{"formula": "ordered Ba₀.₈₇₅Ca₀.₁₂₅", "sg": "Fm3̄m", "case": "neutral Ba_Ca, 32-site supercell, μ_Ba at the Ba-rich limit", "xc": "PBEsol", "formation energy [eV]": 0.08}
{"formula": "RbCrSe2", "sg": "R-3m", "case": "(11-20) surface, 7.6 Å film", "xc": "optB88-vdW", "maximum local spin moment [μB]": 3.163}
{"formula": "Mo₂NiAl₉", "sg": "P1", "case": "neutral Nᵢ, 36-atom cell, chemical potentials of the pure elements", "xc": "HSE06", "remark": "doubtful: it includes the strain energy of another functional's geometry", "formation energy [eV]": -0.23}
{"formula": "Sb2CrS6", "sg": "P-1", "xc": "LDA", "remark": "doubtful: the average over energy may be far from the value at the Fermi level itself, and can even change the other way", "electron spin polarization in an energy window around E_F [%]": -2.38}
{"formula": "Cu2SnTe3", "sg": "Cm", "case": "Bi substituting for Cu, 1 in 10", "xc": "r2SCAN", "average DOS within approximately ±0.4 eV of the Fermi level [states/eV per atom]": 0.284}
{"formula": "BiAlF6", "sg": "R-3", "case": "neutral Al vacancy, 32-atom cell", "xc": "PBEsol", "cell spin magnetic moment [μB]": 3, "maximum local spin moment [μB]": 0.288}
{"formula": "ordered ZrS₀.₅Se₁.₅", "sg": "Pmn2₁", "case": "2D form, 1 layer thick", "xc": "r2SCAN+D3(BJ)", "energy of cleavage [J m⁻²]": 0.32}
{"formula": "SnPtS2Te2", "sg": "P3m1", "case": "Br substituting for S (site 1 of 2), 1 in 8", "xc": "HSE06+D3(BJ)", "ΔE_sub [eV]": 0.22}
{"formula": "Hf₂VSnS₈", "sg": "P2/m", "case": "2D form, 1 layer thick", "xc": "HSE06+D3(BJ)", "calculated VBM–CBM gap [eV]": 0.95}
{"formula": "V₂Se", "sg": "P4/nmm", "case": "2D form, 1 layer thick", "xc": "TM", "average DOS within approximately ±0.2 eV of the Fermi level [states/eV per atom]": 0.855}
{"formula": "RbTlCdSe₂", "sg": "C2/m", "xc": "r2SCAN", "calculated VBM–CBM gap [eV]": 1.60}
{"formula": "YZn₂Ga₂", "sg": "I4/mmm", "case": "La_Y, with 11.1% lanthanum", "xc": "r2SCAN", "remark": "doubtful: the k-mesh, or the interpolation on it, may be too coarse", "cell parameter a [angstrom]": 4.120, "lattice parameter c [angstrom]": 10.67}
{"formula": "TiCo₂NiSi₅", "sg": "P3m1", "case": "neutral Vac_Si (site 5 of 5), supercell size: 36 atoms", "xc": "r2SCAN", "average DOS within approximately ±0.4 eV of the Fermi level [states/eV per atom]": 0.349}
{"formula": "LaRh2Si2N", "sg": "I4/mmm", "xc": "r2SCAN", "mean atomic volume [Å³/atom]": 15.9}
{"formula": "ordered Ge₀.₄Si₀.₆", "sg": "Cm", "xc": "AM05", "calculated widest gap in the density of states around E_F [eV]": 0.452, "calculated highest occupied to lowest unoccupied eigenvalue gap [eV]": 0.452}
{"formula": "Ag4SSe", "sg": "P4mm", "case": "Cu substituting for Ag, 1 in 16", "xc": "HSE06", "calculated widest gap in the density of states around E_F [eV]": 1.730, "calculated highest occupied to lowest unoccupied eigenvalue gap [eV]": 1.730}